DFT results

With PBE0-D3(BJ)//ωB97X-D3(BJ), we obtain for the gas-phase dissociative ionization e⁻ + BMeBr2 → BBr2⁺ + CH3 + 2 e⁻ (remark: not checked against measurements) a 0 K thermochemical threshold energy of 11.58 eV.